Compound & Symmetry & Case & Theory & Result \\
\hline
OsFeSr₂O₆ & I4/mmm & - & r2SCAN & spin polarization ratio near the Fermi energy 25.95 % \\
ordered Sr₀.₅Ca₀.₅RuO₃ & I-42m & -0.8% biaxial strain parallel to (001) & r2SCAN & spin polarization ratio near the Fermi energy -94.76 %; largest local spin magnetic moment μ_spin 1.428 μB; E_strain 1.762 meV/atom; half-trace of the in-plane stress tensor (compression negative) -2.670 GPa \\